DFT results

| compound | space group | method | result |
|---|---|---|---|
| Ga₁₁LaO₂₀Sr₂ | Cm | r2SCAN | effective electron mass in the b direction 0.34 m0; electron effective mass along [001] 0.35 m0; effective electron mass along a* 0.37 m0 |
| AlCr₂S₆Sc | R3 | r2SCAN | me* (∥ ab) 0.95 m0; electron effective mass along [001] 1.2 m0 |
| Fe₁₇InO₂₄ | Imm2 | r²SCAN+U | effective electron mass in the b direction 1.8 m0; electron mass parallel to the a-axis 2.8 m0; electron effective mass along [001] 6.8 m0 |
| At₄K₂Pd | P4/mmm | r²SCAN+rVV10 | me* (∥ ab) 0.32 m0; electron effective mass along [001] 3.4 m0 |